First-principles data

* NH3 adsorbed on the hydroxylated monoclinic HfO2 (001) surface (7.6 bridging OH/nm²), coverage 0.95 per nm², intact: r2SCAN+rVV10 distortion energy of the surface on adsorption 0.36 eV, molecular deformation energy on adsorption 0.01 eV, interaction energy of the deformed adsorbate and surface -1.56 eV, nonlocal dispersion contribution to the adsorption energy -0.18 eV, ΔZPE of adsorption 0.13 eV, highest adsorbate harmonic frequency 3566 1/cm
* NiCp2 adsorbed on fluorinated α-Al2O3(0001), with 15.3 bridging F per nm², coverage 0.73 per nm², intact: r2SCAN+rVV10 distortion energy of the surface on adsorption 0.00 eV, molecular deformation energy on adsorption 0.00 eV, interaction energy of the deformed adsorbate and surface -0.41 eV, nonlocal dispersion contribution to the adsorption energy -0.33 eV
* CO2 adsorbed on Cl-terminated Si(100)-(2×1) with one Cl per dimer atom, coverage 0.85 per nm², intact: r2SCAN+rVV10 distortion energy of the surface on adsorption 0.00 eV, molecular deformation energy on adsorption 0.00 eV, interaction energy of the deformed adsorbate and surface -0.15 eV, nonlocal dispersion contribution to the adsorption energy -0.09 eV, ΔZPE of adsorption 0.01 eV, highest adsorbate harmonic frequency 2408 1/cm
* CF4(ads) on a-SiO2, OH site density 4.1 /nm², coverage 0.69 per nm², intact: r2SCAN+rVV10 (remark: one small patch, and a learned potential made the glass; the surface is metastable, as it has a lower form) distortion energy of the surface on adsorption 0.00 eV, molecular deformation energy on adsorption 0.00 eV, interaction energy of the deformed adsorbate and surface -0.36 eV, nonlocal dispersion contribution to the adsorption energy -0.22 eV, ΔZPE of adsorption 0.01 eV, highest adsorbate harmonic frequency 1242 1/cm
* adsorbed OH on bare Pt(111), coverage 0.94 per nm², intact: r2SCAN+rVV10 (remark: the program warned about an electronic state) distortion energy of the surface on adsorption 0.24 eV, molecular deformation energy on adsorption 0.00 eV, interaction energy of the deformed adsorbate and surface -2.57 eV, nonlocal dispersion contribution to the adsorption energy -0.14 eV, ΔZPE of adsorption 0.14 eV, highest adsorbate harmonic frequency 3685 1/cm
* SiHCl3 adsorbed on bare monoclinic ZrO2(-111), coverage 0.75 per nm², intact: r2SCAN+rVV10 (remark: at best metastable, as a reacted form is lower in r2SCAN+rVV10) distortion energy of the surface on adsorption 0.77 eV, molecular deformation energy on adsorption 2.08 eV, interaction energy of the deformed adsorbate and surface -4.39 eV, nonlocal dispersion contribution to the adsorption energy -0.46 eV, ΔZPE of adsorption 0.05 eV, highest adsorbate harmonic frequency 1942 1/cm
* atomic F adsorbed on bare Pd(111), coverage 0.95 per nm²: r2SCAN+rVV10 distortion energy of the surface on adsorption 0.10 eV, interaction energy of the deformed adsorbate and surface -3.43 eV, nonlocal dispersion contribution to the adsorption energy -0.10 eV, ΔZPE of adsorption 0.04 eV, highest adsorbate harmonic frequency 335 1/cm
* adsorbed H2Se on bare Rh(111), coverage 1.01 per nm², intact: r2SCAN+rVV10 (remark: at best metastable, as a reacted form is lower in r2SCAN+rVV10) distortion energy of the surface on adsorption 0.06 eV, molecular deformation energy on adsorption 0.01 eV, interaction energy of the deformed adsorbate and surface -1.32 eV, nonlocal dispersion contribution to the adsorption energy -0.27 eV, ΔZPE of adsorption 0.05 eV, highest adsorbate harmonic frequency 2260 1/cm
* HNMe2 adsorbed on bare Cu(100), coverage 0.99 per nm², intact: r2SCAN+rVV10 distortion energy of the surface on adsorption 0.07 eV, molecular deformation energy on adsorption 0.02 eV, interaction energy of the deformed adsorbate and surface -1.25 eV, nonlocal dispersion contribution to the adsorption energy -0.32 eV
* imidazole adsorbed on TiN(111), with a full layer of O in the places of the next N, and H on one O in three, coverage 1.08 per nm², intact: r2SCAN+rVV10 (remark: an idealized termination) distortion energy of the surface on adsorption 0.14 eV, molecular deformation energy on adsorption 0.02 eV, interaction energy of the deformed adsorbate and surface -0.95 eV, nonlocal dispersion contribution to the adsorption energy -0.29 eV
* HNMe2 adsorbed on bare anatase TiO2(101), coverage 0.86 per nm², intact: r2SCAN+rVV10 distortion energy of the surface on adsorption 0.25 eV, molecular deformation energy on adsorption 0.04 eV, interaction energy of the deformed adsorbate and surface -1.80 eV, nonlocal dispersion contribution to the adsorption energy -0.29 eV
* C2H6 on 4H-polytype SiC(0001) whose top Si atoms each carry one OH, coverage 1.02 per nm², intact: r2SCAN+rVV10 (remark: an idealized termination) distortion energy of the surface on adsorption 0.00 eV, molecular deformation energy on adsorption 0.00 eV, interaction energy of the deformed adsorbate and surface -0.21 eV, nonlocal dispersion contribution to the adsorption energy -0.14 eV
* EtNH2 adsorbed on Si0.5Ge0.5(100)-(2×1), with one H on each dimer atom, coverage 0.82 per nm², intact: r2SCAN+rVV10 (remark: one random arrangement of the alloy) distortion energy of the surface on adsorption 0.01 eV, molecular deformation energy on adsorption 0.01 eV, interaction energy of the deformed adsorbate and surface -0.35 eV, nonlocal dispersion contribution to the adsorption energy -0.21 eV
* SiH4 on bare θ-TaN(0001) with an Ta outermost layer, coverage 1.12 per nm², intact: r2SCAN+rVV10 (remark: the surface is metastable, as it has a lower form; at best metastable, as a reacted form is lower in r2SCAN+rVV10) distortion energy of the surface on adsorption 0.10 eV, molecular deformation energy on adsorption 1.89 eV, interaction energy of the deformed adsorbate and surface -5.29 eV, nonlocal dispersion contribution to the adsorption energy -0.28 eV, ΔZPE of adsorption -0.02 eV, highest adsorbate harmonic frequency 2224 1/cm
* MoOCl4 adsorbed on a bare Cu2O(111) slab, coverage 0.81 per nm², intact: r2SCAN+rVV10 (remark: partly dissociated, with a bond stretched by over 18%; the gap nearly closes, so it's sensitive to the cell and method; distant slab atoms move, so it may depend on the cell's size; the surface is metastable, as it has a lower form; at best metastable, as a reacted form is lower in r2SCAN+rVV10) distortion energy of the surface on adsorption 1.47 eV, molecular deformation energy on adsorption 2.69 eV, interaction energy of the deformed adsorbate and surface -7.89 eV, nonlocal dispersion contribution to the adsorption energy -0.61 eV, ΔZPE of adsorption 0.01 eV, highest adsorbate harmonic frequency 828 1/cm
* SiCl4 adsorbate on the clean (110) face of rutile-structured SnO2, coverage 0.78 per nm², intact: r2SCAN+rVV10 (remark: at best metastable, as a reacted form is lower in r2SCAN+rVV10) distortion energy of the surface on adsorption 0.04 eV, molecular deformation energy on adsorption 0.05 eV, interaction energy of the deformed adsorbate and surface -1.01 eV, nonlocal dispersion contribution to the adsorption energy -0.44 eV, ΔZPE of adsorption 0.02 eV, highest adsorbate harmonic frequency 653 1/cm
* Hf(NMe2)4 adsorbed on bare GaAs(110), coverage 0.74 per nm², intact: r2SCAN+rVV10 distortion energy of the surface on adsorption 0.81 eV, molecular deformation energy on adsorption 1.41 eV, interaction energy of the deformed adsorbate and surface -4.25 eV, nonlocal dispersion contribution to the adsorption energy -0.88 eV
* HCl on hydroxylated β-Ga2O3(010) with 5.8 μ1-OH and 5.8 bridging OH per nm², coverage 0.73 per nm², intact: r2SCAN+rVV10 (remark: at best metastable, as a reacted form is lower in r2SCAN+rVV10) distortion energy of the surface on adsorption 0.12 eV, molecular deformation energy on adsorption 0.19 eV, interaction energy of the deformed adsorbate and surface -0.85 eV, nonlocal dispersion contribution to the adsorption energy -0.10 eV, ΔZPE of adsorption 0.04 eV, highest adsorbate harmonic frequency 1549 1/cm
* NH2 on a (2×1)-O overlayer at threefold hollows on Mo(110), θ_O = 1/2 ML, coverage 0.89 per nm², intact: r2SCAN+rVV10 distortion energy of the surface on adsorption 0.25 eV, molecular deformation energy on adsorption 0.02 eV, interaction energy of the deformed adsorbate and surface -3.80 eV, nonlocal dispersion contribution to the adsorption energy -0.19 eV, ΔZPE of adsorption 0.20 eV, highest adsorbate harmonic frequency 3486 1/cm
* EtI adsorbed on bare Co(0001), coverage 1.19 per nm², intact: r2SCAN+rVV10 (remark: at best metastable, as a reacted form is lower in r2SCAN+rVV10) distortion energy of the surface on adsorption 0.07 eV, molecular deformation energy on adsorption 0.04 eV, interaction energy of the deformed adsorbate and surface -1.31 eV, nonlocal dispersion contribution to the adsorption energy -0.44 eV
* N2 on AlN(0001) where each top Al atom carries either NH2 (three in four) or NH3 (one in four), coverage 1.00 per nm², intact: r2SCAN+rVV10 (remark: the slab has an unscreened polarization field) distortion energy of the surface on adsorption 0.00 eV, molecular deformation energy on adsorption 0.00 eV, interaction energy of the deformed adsorbate and surface -0.11 eV, nonlocal dispersion contribution to the adsorption energy -0.08 eV, ΔZPE of adsorption 0.01 eV, highest adsorbate harmonic frequency 2424 1/cm
* Zr(NEtMe)4 adsorbed on a free monolayer of WSe2, coverage 0.66 per nm², intact: r2SCAN+rVV10 distortion energy of the surface on adsorption 0.00 eV, molecular deformation energy on adsorption 0.11 eV, interaction energy of the deformed adsorbate and surface -0.96 eV, nonlocal dispersion contribution to the adsorption energy -0.75 eV
* Hf(NMe2)4 adsorbed on a free monolayer of MoS2, with one top S in 16 missing, coverage 0.72 per nm², intact: r2SCAN+rVV10 (remark: the gap nearly closes, so it's sensitive to the cell and method) distortion energy of the surface on adsorption 0.00 eV, molecular deformation energy on adsorption 0.17 eV, interaction energy of the deformed adsorbate and surface -1.00 eV, nonlocal dispersion contribution to the adsorption energy -0.73 eV
* F2 adsorbate on β-phase Si3N4(0001) with 6.0 F and 6.0 NH per nm², coverage 0.67 per nm², intact: r2SCAN+rVV10 (remark: at best metastable, as a reacted form is lower in r2SCAN+rVV10) distortion energy of the surface on adsorption 0.00 eV, molecular deformation energy on adsorption 0.00 eV, interaction energy of the deformed adsorbate and surface -0.21 eV, nonlocal dispersion contribution to the adsorption energy -0.10 eV, ΔZPE of adsorption 0.02 eV, highest adsorbate harmonic frequency 994 1/cm
* trimethyl(pyrrolidino)silane adsorbed on Ru(0001), with a quarter layer of O in hcp hollows (2×2), coverage 0.99 per nm², intact: r2SCAN+rVV10 distortion energy of the surface on adsorption 0.02 eV, molecular deformation energy on adsorption 0.24 eV, interaction energy of the deformed adsorbate and surface -1.68 eV, nonlocal dispersion contribution to the adsorption energy -0.79 eV
* adsorbed HBr on a fluorinated wz-ZnO (10-10) surface carrying 11.9 F atoms per nm², coverage 0.75 per nm², intact: r2SCAN+rVV10 (remark: the surface is metastable, as it has a lower form; at best metastable, as a reacted form is lower in r2SCAN+rVV10) distortion energy of the surface on adsorption 0.23 eV, molecular deformation energy on adsorption 0.02 eV, interaction energy of the deformed adsorbate and surface -0.71 eV, nonlocal dispersion contribution to the adsorption energy -0.20 eV, ΔZPE of adsorption 0.05 eV, highest adsorbate harmonic frequency 2130 1/cm
* ZrCl4 on bare La2O3(0001) in its hexagonal polymorph, coverage 0.83 per nm², intact: r2SCAN+rVV10 distortion energy of the surface on adsorption 1.42 eV, molecular deformation energy on adsorption 2.11 eV, interaction energy of the deformed adsorbate and surface -6.41 eV, nonlocal dispersion contribution to the adsorption energy -0.52 eV, ΔZPE of adsorption 0.02 eV, highest adsorbate harmonic frequency 705 1/cm
* HBr adsorbed on a bare RuAl(110) slab, coverage 1.00 per nm², intact: r2SCAN+rVV10 (remark: at best metastable, as a reacted form is lower in r2SCAN+rVV10) distortion energy of the surface on adsorption 0.04 eV, molecular deformation energy on adsorption 0.00 eV, interaction energy of the deformed adsorbate and surface -0.65 eV, nonlocal dispersion contribution to the adsorption energy -0.19 eV, ΔZPE of adsorption 0.03 eV, highest adsorbate harmonic frequency 2451 1/cm